crystal & symmetry & case & functional & remark & direct multiphonon capture cross-section at 300 K (electron capture at charge +1) [cm²] \\
\hline
3C-carborundum & F-43m, #216 & carbon vacancy defect, net spin moment: 1 μB for charge +1, 0 μB for charge 0 & r²SCAN + one-dimensional multiphonon theory with HSE06 coupling & other routes probably dominate; depends on where the coupling is taken; such values missed their lab check badly, and real capture can be far faster & 3.9e-20 \\